Computed values

| Formula | Symmetry | System | Functional | Result |
|---|---|---|---|---|
| triclinic Be8Zn2PoTe9 | No. 1 | hydrogen interstitial defect | r2SCAN+rVV10, against HSE06's band edges | deepest defect level measured from the nearest band edge 0.80 eV; donor level below the CBM 1.79 eV; defect acceptor level above the valence band edge 0.80 eV; E_f(H_i⁺, E_F = E_VBM) 1.41 eV |
| tetragonal ULi4O5 | No. 87 | oxygen vacancy defect | r2SCAN, against HSE06's band edges | deepest defect level measured from the nearest band edge 1.89 eV |